Simulation summary

r2SCAN+rVV10 predicts that a surface Zr atom (bonded to 6 O, and to O of the adsorbate; 1.7 Å below the adsorbate-free surface's top heavy atom) beside reacted acetic acid (split into C2H3O2 (on Zr) and H (on O)) on hydroxylated monoclinic ZrO₂(1̄11) surface (4.5 bridging OH/nm²) (at a coverage of 0.75/nm²) (remark: other products may be lower) has a minimum bond distance r_min(Zr–O) of 2.09 Å, a maximum bond distance r_max(Zr–O) of 2.28 Å and a Zr(surface)-O(adsorbate) bond distance of 2.18 Å.